Q: What does r2SCAN+rVV10 give for restructured a-Ta2O5 with OH groups after adsorption of 0.8 HF molecules per nm² (1.27 nm² cell) (remark: from a provisional projection; one patch of a glass that a learned potential made)?
A: The average ICOHP of the F-Ta bonds for added F coordinated to 1 Ta is -6.30 eV and the ICOBI bond index of the F–Ta bonds, averaged over added F with Ta coordination number 1 is 0.72.